## cleavage of the Si–H bond in the SiGe cluster model Si(GeH3)F2-H by aqueous F⁻, 3 extra explicit H2O, [etchant] = 1 M, associative pathway
ωB97M-V/SMD//B3LYP-D4 results
remark: this method missed its lab check
Gibbs free energy of the reactant complex relative to the separated reactants at 25 °C: 41.5 kJ mol⁻¹
Gibbs energy change from the separated reactants to the first intermediate (adduct) at 25 °C: -12.8 kJ mol⁻¹
Gibbs energy of the second transition state relative to the separated reactants (Si-O forms and Si-F breaks, 25 °C): 49.5 kJ/mol
free energy of intermediate 2 (an adduct) with respect to the isolated reactants at 25 °C: 25.1 kJ mol⁻¹
ΔG(TS3, Si–F formation) vs. separated reactants at 25 °C: 58.1 kJ mol⁻¹
free energy of adduct intermediate IM3 with respect to the isolated reactants at 25 °C: 10.5 kJ mol⁻¹

## interstitial H in amorphous In-Ga-Zn oxide (In:Ga:Zn = 3:1:1), 168-atom sample no. 4
HISS results
remark: a learned potential made the glass; the activation energy is too high, to judge by measurements; the highest saddle's energy is only estimated
long-range migration enthalpy Em from the ground-state site, q = +1: 1.18 eV

## clean Ge(001)-(2×1) apart from the reaction site, reaction SiH2* → SiH* + H* (decomposition of an adsorbed fragment; the group's H moves to a surface Ge atom that is bonded to its site) bridging neighbouring atoms of two dimers in one row (Ge and Ge), 2.56 nm² slab cell
transition-state theory on HSE06-D3(BJ)//r2SCAN+rVV10 results
remark: r2SCAN+rVV10 missed its lab check on barriers
log10 k (k in s⁻¹) at 300 °C: 3.4
log10 k (k in s⁻¹) at 400 °C: 4.9
log10 k (k in s⁻¹) at 500 °C: 6.0

## reaction Hf(N(CH3)2)(NH2)* → Hf(HN(CH3)2)(NH)* on Hf/N-terminated HfN(100)
RPBE//rev-vdW-DF2 results
remark: this method puts whole depositions too far uphill; the program warned about an electronic state
energy of reaction with all species adsorbed separately: 0.68 eV

## Ge dangling bond backed by two Si and one Ge near the interface of SiO2 on relaxed Si0.5Ge0.5(001), 0.5 Å into the Si0.5Ge0.5 from interface 2, total charge 0, reaction: Ge• + H2 → Ge-H + H
LC-ωPBE + transition-state theory with a kT/h prefactor results
remark: one path at one site in one model; the released atom ends up bonded, not free; the same calculation in HSE06 missed its lab check
zero-point-corrected log10 of the reverse reaction rate in s⁻¹ at 125 °C: -4.6
zero-point-corrected log10 of the reverse reaction rate in s⁻¹ at 400 °C: 2.8

## alpha-Al2O3 (R-3c), pair made of an oxygen-site vacancy and nitrogen on the oxygen site, in the q = +1 charge state
DFT (r2SCAN) results
Bader effective charge of an individual Al atom at a distance of 3.0 Å from the defect center: 2.49 e
Bader effective charge of an individual O atom at a distance of 3.1 Å from the defect center: -1.68 e
Bader effective charge of an individual Al atom at a distance of 3.1 Å from the defect center: 2.48 e
Bader effective charge of an individual O atom at a distance of 3.4 Å from the defect center: -1.67 e
Bader effective charge of an individual O atom at a distance of 3.5 Å from the defect center: -1.67 e
average partial charge from Bader analysis of 2 oxygen atoms 3.6 Å away from the defect center: -1.67 e

## dissociative ionization of gas-phase GaF3(CO) by electron impact to give GaF2(CO)⁺ + F + 2e⁻
ωB97M-V//ωB97X-D3(BJ) results
remark: not checked against measurements
thermochemical threshold at 0 K: 13.52 eV

## clean Ge(001)-(2×1) surface with Si as the topmost atomic layer, reaction BH3(g) → BH2* + H* (dissociative adsorption) at the two atoms of one dimer (bare Si and bare Si), 2.56 nm² slab cell
RPBE//r2SCAN+rVV10 results
remark: r2SCAN+rVV10 missed its lab check on barriers; a higher saddle may lie on the way; the saddle covers only a later part of the step
activation energy from the start of the reaction path: 0.07 eV
TS energy vs. separated reactants: -1.54 eV
reverse activation barrier Ea(rev): 0.04 eV